Relaxed structures from a DFT study of P on S's site at the Zn core of the 30° Shockley partial in ZnS (F-43m)

They can include metastable forms and reference structures, such as a clean host or a free molecule. Learned potentials proposed many of the starting structures, and made any amorphous part.

The defect in the dipole's cell (PS287Zn288, charge +1), relaxed in r2SCAN:
576
Lattice="20.4859 -18.6917 0.9476 19.2474 18.6917 -1.1336 0 0 15.2456" pbc="T T T"
Zn 12.669 9.683 -0.465
Zn 25.897 9.747 -0.526
S 12.692 12.033 -0.463
S 25.889 12.07 -0.491
S 21.546 5.831 -0.364
Zn 17.11 6.582 -0.365
Zn 23.736 6.625 -0.42
S 17.095 8.92 -0.401
S 23.706 8.953 -0.444
Zn 19.298 9.707 -0.396
S 19.312 12.043 -0.378
Zn 14.908 12.802 -0.391
Zn 21.512 12.838 -0.406
Zn 21.615 3.503 -0.276
S 21.555 15.173 -0.343
Zn 17.177 15.938 -0.306
S 24.024 -0.401 -0.078
Zn 19.618 0.388 -0.075
Zn 26.168 0.452 -0.093
S 11.012 -0.568 0.013
S 17.442 -0.404 -0.034
Zn 13.096 0.373 -0.039
S 22.007 -3.503 0.095
Zn 17.578 -2.732 0.116
Zn 24.204 -2.732 0.115
S 15.397 -3.523 0.213
S 28.758 -3.454 0.215
Zn 15.448 -5.852 0.272
Zn 28.74 -5.822 0.301
S 13.266 -6.655 0.409
Zn 11.038 -2.835 0.38
Zn 8.844 -5.873 0.546
Zn 31.007 -2.778 0.538
S 8.839 -3.552 0.611
S 35.445 -3.547 0.625
Zn 4.507 -2.717 0.739
Zn 9.034 0.393 0.743
S 31.191 -0.446 0.806
S 37.787 -0.414 0.752
Zn 35.609 0.382 0.801
S 4.611 -0.38 0.86
Zn 2.432 0.41 0.914
S 35.764 2.71 0.982
S 9.314 2.695 1.143
Zn 4.822 3.527 1.076
Zn 31.403 3.578 1.126
S 31.47 5.907 1.187
Zn 7.107 6.622 1.221
Zn 29.253 0.647 1.311
P 29.268 2.859 1.351
Zn 11.57 3.397 1.425
S 11.557 5.761 1.4
Zn 27.038 6.666 1.356
S 13.774 8.901 1.449
S 27.008 8.988 1.367
Zn 24.805 12.858 1.426
S 18.232 5.816 1.548
S 24.852 5.853 1.478
Zn 13.768 6.552 1.489
Zn 20.43 6.602 1.539
S 20.406 8.936 1.508
Zn 15.983 9.684 1.502
Zn 22.603 9.729 1.466
S 16.006 12.027 1.515
S 22.608 12.061 1.491
Zn 18.213 12.815 1.53
S 16.102 2.698 1.603
S 22.732 2.72 1.636
Zn 18.301 3.482 1.633
Zn 24.906 3.527 1.555
S 18.264 15.153 1.594
Zn 20.469 15.957 1.572
S 20.737 -0.401 1.836
S 27.312 -0.428 1.82
Zn 16.304 0.376 1.849
Zn 22.908 0.398 1.813
S 14.118 -0.416 1.934
S 23.092 -15.947 2.016
S 18.696 -3.511 2.023
S 25.345 -3.504 2.036
Zn 20.884 -2.731 1.992
Zn 18.712 -15.178 2.055
S 18.771 -12.845 2.129
S 25.376 -12.827 2.103
Zn 20.971 -12.056 2.096
S 20.989 -9.72 2.122
Zn 23.192 -8.945 2.12
S 23.183 -6.606 2.091
Zn 18.758 -5.841 2.101
Zn 25.387 -5.845 2.123
Zn 27.556 -2.754 2.077
Zn 14.277 -2.744 2.109
Zn 14.413 -12.049 2.219
S 27.621 -9.722 2.177
Zn 16.594 -8.947 2.177
S 16.566 -6.621 2.169
S 29.851 -6.611 2.226
S 14.405 -9.731 2.264
Zn 29.837 -8.971 2.273
Zn 12.145 -5.867 2.31
S 12.1 -3.537 2.319
Zn 9.967 -8.953 2.393
S 9.948 -6.631 2.441
Zn 32.077 -5.884 2.389
S 32.119 -3.535 2.455
Zn 34.351 -2.764 2.533
Zn 7.8 -2.731 2.545
S 5.593 -3.503 2.628
S 7.938 -0.39 2.655
S 34.488 -0.423 2.694
Zn 32.342 0.44 2.713
Zn 38.883 0.392 2.667
S 1.331 -0.395 2.805
Zn 5.75 0.411 2.751
Zn 34.709 3.518 2.904
S 5.941 2.743 2.975
S 32.526 2.739 3.011
Zn 8.178 3.492 3.037
S 8.217 5.835 3.129
Zn 30.334 6.654 3.09
Zn 28.154 3.607 3.189
S 10.456 8.922 3.245
S 28.127 5.932 3.268
Zn 10.445 6.564 3.287
Zn 12.67 9.684 3.348
Zn 25.898 9.746 3.279
S 25.887 12.068 3.321
S 12.736 2.649 3.389
S 14.898 5.792 3.407
S 21.547 5.831 3.446
Zn 17.105 6.577 3.445
Zn 23.737 6.625 3.381
S 17.094 8.916 3.41
S 23.706 8.952 3.366
Zn 19.297 9.705 3.414
S 12.694 12.033 3.352
S 19.312 12.042 3.432
Zn 14.91 12.803 3.421
Zn 21.512 12.838 3.402
S 25.999 2.751 3.481
Zn 14.948 3.452 3.486
Zn 21.616 3.503 3.529
S 21.557 15.173 3.466
Zn 17.179 15.938 3.507
S 19.432 2.712 3.55
S 17.448 -0.408 3.748
S 24.021 -0.4 3.737
Zn 19.622 0.387 3.723
Zn 26.163 0.447 3.669
Zn 13.016 0.357 3.845
Zn 21.997 -15.166 3.926
S 22.007 -3.502 3.911
Zn 17.576 -2.736 3.919
Zn 24.205 -2.732 3.922
S 19.793 -15.966 3.955
S 22.068 -12.83 3.998
Zn 17.686 -12.058 4.045
Zn 24.275 -12.048 4.008
S 24.306 -9.707 4.029
Zn 19.887 -8.946 4.031
S 19.867 -6.612 4.01
S 26.527 -6.588 4.04
Zn 22.065 -5.838 3.992
S 15.395 -3.527 4.006
S 28.751 -3.446 4.024
S 15.492 -12.848 4.115
S 17.69 -9.727 4.079
Zn 26.517 -8.939 4.076
Zn 15.45 -5.855 4.075
Zn 28.74 -5.819 4.113
Zn 13.283 -8.976 4.171
S 13.267 -6.657 4.187
S 11.077 -9.716 4.285
Zn 11.029 -2.836 4.283
Zn 30.989 -2.759 4.345
Zn 8.842 -5.877 4.364
S 8.831 -3.557 4.44
S 35.446 -3.545 4.437
Zn 4.508 -2.713 4.544
S 11.023 -0.558 4.58
S 4.619 -0.375 4.64
S 31.178 -0.391 4.614
S 37.784 -0.414 4.566
Zn 8.946 0.412 4.627
Zn 35.607 0.384 4.607
Zn 2.437 0.411 4.709
S 35.771 2.71 4.802
Zn 4.828 3.527 4.88
Zn 31.46 3.588 4.903
S 9.292 2.713 4.96
S 31.444 5.894 4.991
Zn 7.111 6.619 5.032
Zn 29.253 0.662 5.102
S 29.244 2.896 5.181
Zn 11.557 3.396 5.243
S 11.554 5.761 5.212
Zn 27.015 6.683 5.163
S 27 8.996 5.184
Zn 24.798 12.853 5.235
S 24.841 5.858 5.293
Zn 13.766 6.552 5.3
Zn 20.431 6.605 5.347
S 13.775 8.901 5.261
S 20.406 8.937 5.319
Zn 15.983 9.684 5.312
Zn 22.602 9.728 5.275
S 16.008 12.028 5.326
S 22.604 12.059 5.302
Zn 18.216 12.817 5.341
S 16.114 2.702 5.412
Zn 18.307 3.49 5.441
Zn 24.883 3.536 5.36
S 18.234 5.821 5.357
S 18.268 15.156 5.405
Zn 20.475 15.96 5.382
S 22.721 2.719 5.451
S 20.724 -0.399 5.65
S 27.329 -0.375 5.627
Zn 22.897 0.397 5.622
S 14.231 -0.431 5.726
Zn 16.377 0.382 5.652
S 23.095 -15.947 5.824
S 18.686 -3.508 5.835
S 25.361 -3.481 5.847
Zn 20.877 -2.729 5.803
Zn 18.719 -15.177 5.871
S 18.773 -12.845 5.943
S 25.378 -12.827 5.911
Zn 20.973 -12.053 5.909
S 20.994 -9.718 5.934
Zn 23.196 -8.939 5.932
S 23.191 -6.598 5.903
Zn 18.75 -5.84 5.913
Zn 25.395 -5.829 5.933
Zn 14.301 -2.758 5.921
Zn 27.572 -2.73 5.888
Zn 14.402 -12.05 6.024
S 27.623 -9.723 5.989
Zn 16.584 -8.949 5.988
S 16.556 -6.62 5.982
S 29.852 -6.606 6.038
S 14.388 -9.729 6.075
Zn 29.838 -8.969 6.084
Zn 12.169 -5.947 6.118
S 12.165 -3.648 6.125
Zn 9.962 -8.962 6.201
Zn 32.076 -5.873 6.196
S 9.95 -6.645 6.253
S 32.113 -3.516 6.257
Zn 34.351 -2.765 6.343
S 5.574 -3.51 6.439
Zn 7.769 -2.721 6.358
S 7.814 -0.387 6.489
S 34.487 -0.421 6.505
Zn 32.349 0.433 6.538
Zn 38.893 0.391 6.477
S 1.346 -0.392 6.614
Zn 5.668 0.427 6.574
Zn 34.695 3.517 6.706
S 32.486 2.74 6.81
S 5.926 2.753 6.791
Zn 8.168 3.493 6.859
S 8.215 5.836 6.946
Zn 30.344 6.663 6.91
Zn 28.117 3.642 7.076
S 28.131 5.935 7.066
Zn 10.444 6.565 7.099
S 10.456 8.924 7.056
Zn 25.891 9.756 7.095
S 25.887 12.076 7.133
S 12.759 2.667 7.193
S 14.904 5.802 7.217
Zn 23.727 6.632 7.196
S 17.096 8.92 7.221
S 23.703 8.958 7.179
Zn 12.67 9.687 7.158
Zn 19.298 9.708 7.225
S 12.693 12.039 7.159
S 19.312 12.044 7.243
Zn 14.91 12.804 7.231
Zn 21.512 12.839 7.214
S 25.999 2.753 7.28
Zn 14.963 3.467 7.291
Zn 21.607 3.506 7.344
S 21.541 5.833 7.259
Zn 17.11 6.583 7.256
S 21.556 15.173 7.279
Zn 17.179 15.938 7.316
S 19.426 2.712 7.364
S 24.025 -0.396 7.545
Zn 19.618 0.388 7.548
Zn 26.16 0.448 7.5
S 11.012 -0.568 7.636
S 17.442 -0.404 7.589
Zn 13.096 0.374 7.583
Zn 22.003 -15.167 7.737
S 22.01 -3.5 7.718
Zn 17.578 -2.732 7.739
Zn 24.207 -2.731 7.734
S 19.798 -15.967 7.769
S 22.07 -12.831 7.81
Zn 24.278 -12.049 7.819
S 24.307 -9.707 7.84
Zn 19.885 -8.947 7.84
S 19.867 -6.612 7.818
Zn 22.065 -5.837 7.802
S 15.397 -3.523 7.837
S 28.753 -3.437 7.837
S 15.48 -12.851 7.921
Zn 17.68 -12.061 7.853
S 17.686 -9.73 7.886
Zn 26.517 -8.936 7.886
S 26.528 -6.583 7.851
Zn 15.449 -5.853 7.895
Zn 28.741 -5.814 7.924
Zn 13.285 -8.974 7.997
S 13.266 -6.655 8.032
Zn 11.038 -2.834 8.002
S 11.076 -9.715 8.098
Zn 8.844 -5.871 8.168
S 8.839 -3.551 8.235
S 35.445 -3.544 8.246
Zn 30.993 -2.763 8.161
Zn 4.507 -2.716 8.36
S 31.185 -0.394 8.434
S 37.783 -0.412 8.374
Zn 9.034 0.394 8.366
Zn 35.607 0.385 8.421
S 4.611 -0.379 8.482
Zn 2.432 0.411 8.536
S 35.754 2.713 8.605
Zn 4.824 3.529 8.699
Zn 31.468 3.594 8.734
S 9.314 2.696 8.765
S 31.442 5.894 8.807
Zn 7.109 6.625 8.844
Zn 29.256 0.635 8.937
S 29.251 2.877 8.968
Zn 11.57 3.397 9.047
S 11.558 5.761 9.022
Zn 27.014 6.689 8.978
S 27.004 9 8.99
Zn 24.802 12.862 9.049
S 24.842 5.862 9.1
Zn 13.768 6.552 9.111
S 13.775 8.902 9.07
S 20.403 8.938 9.131
Zn 15.984 9.684 9.124
Zn 22.598 9.733 9.089
S 16.007 12.027 9.137
S 22.607 12.065 9.114
S 16.099 2.697 9.225
Zn 24.883 3.543 9.177
S 18.228 5.816 9.17
Zn 20.424 6.606 9.161
Zn 18.215 12.816 9.153
S 18.265 15.154 9.216
Zn 20.47 15.957 9.194
S 22.725 2.721 9.257
Zn 18.295 3.483 9.254
S 27.322 -0.378 9.445
Zn 22.908 0.4 9.438
S 20.739 -0.401 9.46
Zn 16.303 0.375 9.472
S 23.094 -15.947 9.639
S 18.696 -3.512 9.646
Zn 20.884 -2.731 9.616
S 14.118 -0.416 9.557
Zn 18.709 -15.177 9.678
S 25.377 -12.825 9.726
Zn 20.969 -12.054 9.718
S 20.99 -9.718 9.745
Zn 23.194 -8.939 9.743
S 23.189 -6.598 9.714
Zn 18.756 -5.843 9.724
Zn 25.394 -5.831 9.746
S 25.359 -3.481 9.66
Zn 14.276 -2.744 9.732
Zn 27.571 -2.738 9.707
S 18.767 -12.845 9.752
Zn 14.406 -12.058 9.84
S 27.622 -9.718 9.8
Zn 16.589 -8.954 9.8
S 16.564 -6.626 9.792
S 29.852 -6.604 9.848
S 14.395 -9.742 9.887
Zn 29.839 -8.967 9.896
Zn 12.145 -5.867 9.933
S 12.1 -3.538 9.942
Zn 9.967 -8.95 10.016
Zn 32.077 -5.873 10.008
S 9.948 -6.63 10.064
S 32.114 -3.517 10.07
Zn 34.353 -2.766 10.156
Zn 7.8 -2.73 10.168
S 5.592 -3.5 10.251
S 7.938 -0.39 10.278
S 34.491 -0.422 10.318
Zn 38.883 0.392 10.289
S 1.331 -0.395 10.427
Zn 5.75 0.411 10.374
Zn 32.354 0.432 10.371
Zn 34.695 3.517 10.524
S 5.942 2.743 10.598
S 32.486 2.739 10.626
Zn 8.179 3.492 10.659
Zn 30.343 6.661 10.734
S 8.218 5.835 10.752
Zn 28.116 3.64 10.885
S 28.13 5.933 10.868
Zn 10.445 6.564 10.909
S 10.457 8.922 10.866
Zn 25.891 9.754 10.905
S 25.885 12.073 10.944
S 12.736 2.649 11.012
S 14.898 5.792 11.03
Zn 23.725 6.633 11.009
S 17.093 8.916 11.033
S 23.702 8.957 10.988
Zn 12.671 9.684 10.968
Zn 19.296 9.706 11.038
S 12.695 12.034 10.967
Zn 14.911 12.803 11.043
Zn 21.511 12.839 11.027
S 25.997 2.751 11.083
Zn 14.948 3.452 11.109
S 21.54 5.833 11.067
Zn 17.104 6.577 11.069
S 19.311 12.043 11.055
S 21.556 15.174 11.089
Zn 17.179 15.937 11.129
S 19.425 2.711 11.171
Zn 21.605 3.506 11.151
Zn 19.621 0.387 11.346
Zn 26.162 0.448 11.333
S 17.447 -0.409 11.37
S 24.025 -0.396 11.362
Zn 21.997 -15.165 11.547
S 22.011 -3.5 11.533
Zn 17.575 -2.737 11.542
Zn 13.015 0.357 11.468
S 19.792 -15.966 11.575
S 22.067 -12.83 11.619
Zn 24.275 -12.047 11.63
S 19.867 -6.612 11.633
Zn 22.065 -5.837 11.616
S 15.395 -3.529 11.628
Zn 24.208 -2.731 11.551
S 15.479 -12.851 11.738
Zn 17.679 -12.061 11.667
S 17.686 -9.73 11.702
S 24.306 -9.705 11.651
Zn 19.884 -8.947 11.653
Zn 26.517 -8.936 11.699
S 26.528 -6.584 11.663
Zn 15.45 -5.857 11.698
Zn 28.741 -5.816 11.737
S 28.753 -3.439 11.65
Zn 13.285 -8.977 11.797
S 13.266 -6.659 11.81
S 11.075 -9.716 11.908
Zn 11.029 -2.836 11.906
Zn 8.842 -5.876 11.988
Zn 30.993 -2.759 11.976
S 8.831 -3.557 12.063
S 35.447 -3.546 12.058
Zn 4.507 -2.712 12.168
S 11.023 -0.558 12.203
S 37.786 -0.415 12.188
Zn 35.611 0.383 12.238
S 4.618 -0.375 12.263
S 31.182 -0.395 12.251
Zn 2.436 0.411 12.331
Zn 8.946 0.412 12.25
S 35.763 2.71 12.413
Zn 4.827 3.526 12.502
S 9.292 2.713 12.583
Zn 31.461 3.588 12.567
S 31.442 5.893 12.624
Zn 7.111 6.618 12.654
Zn 29.261 0.657 12.77
S 29.243 2.893 12.758
S 11.554 5.761 12.834
Zn 27.015 6.68 12.794
S 26.999 8.993 12.797
Zn 11.557 3.395 12.866
S 24.838 5.858 12.907
Zn 13.765 6.552 12.923
S 13.774 8.901 12.882
S 20.405 8.937 12.943
Zn 15.983 9.684 12.936
Zn 22.601 9.728 12.903
S 16.007 12.027 12.949
S 22.603 12.059 12.926
Zn 24.798 12.853 12.862
S 16.114 2.702 13.035
Zn 24.874 3.538 12.989
S 18.234 5.82 12.981
Zn 20.431 6.605 12.974
Zn 18.215 12.816 12.965
S 18.267 15.155 13.028
Zn 20.474 15.96 13.006
S 22.712 2.717 13.062
Zn 18.307 3.49 13.066
S 14.231 -0.432 13.349
S 20.724 -0.4 13.272
S 27.329 -0.377 13.26
Zn 16.376 0.382 13.275
Zn 22.897 0.397 13.254
S 23.095 -15.947 13.446
Zn 20.876 -2.73 13.427
Zn 18.713 -15.177 13.489
S 25.377 -12.828 13.533
Zn 20.971 -12.054 13.53
S 23.191 -6.599 13.526
Zn 18.75 -5.841 13.536
S 18.686 -3.509 13.457
S 25.363 -3.482 13.473
Zn 14.3 -2.758 13.543
Zn 27.576 -2.735 13.524
S 18.771 -12.846 13.563
S 20.993 -9.719 13.556
S 27.622 -9.725 13.61
Zn 16.583 -8.95 13.613
Zn 23.195 -8.94 13.555
S 16.556 -6.621 13.605
Zn 25.395 -5.83 13.559
Zn 14.4 -12.05 13.658
S 14.387 -9.73 13.7
Zn 29.838 -8.972 13.706
S 29.852 -6.612 13.658
Zn 12.168 -5.948 13.742
S 12.165 -3.649 13.748
Zn 9.961 -8.963 13.832
Zn 32.078 -5.883 13.817
S 9.95 -6.646 13.875
S 32.119 -3.532 13.874
Zn 34.352 -2.766 13.967
Zn 7.769 -2.721 13.982
S 5.573 -3.51 14.063
S 7.813 -0.387 14.112
S 34.494 -0.425 14.128
Zn 38.894 0.39 14.101
S 1.347 -0.392 14.237
Zn 5.667 0.427 14.198
Zn 32.352 0.431 14.201
Zn 34.696 3.514 14.33
S 32.507 2.736 14.438
S 5.924 2.752 14.413
Zn 8.167 3.492 14.482
S 8.214 5.834 14.569
Zn 30.333 6.65 14.56
S 28.125 5.924 14.669
Zn 10.443 6.563 14.722
S 10.455 8.92 14.679
S 12.76 2.667 14.817
Zn 28.146 3.601 14.774
S 14.904 5.802 14.84
S 25.975 2.747 14.878
Zn 14.964 3.467 14.915
S 19.43 2.712 14.987
S 19.795 -15.967 15.387
Zn 22 -15.168 15.358
S 22.068 -12.832 15.431
Zn 24.277 -12.053 15.441
S 19.866 -6.613 15.44
Zn 22.064 -5.838 15.425
S 15.488 -12.851 15.545
Zn 17.682 -12.061 15.477
S 17.688 -9.729 15.509
S 24.306 -9.711 15.462
Zn 19.885 -8.947 15.463
Zn 26.516 -8.942 15.508
S 26.526 -6.591 15.473
Zn 13.282 -8.975 15.625
S 11.076 -9.718 15.722
